Calculated properties

r²SCAN+rVV10 run on AgInGeSe4 (space group I-4) finished: enthalpy of formation = -0.43 eV atom⁻¹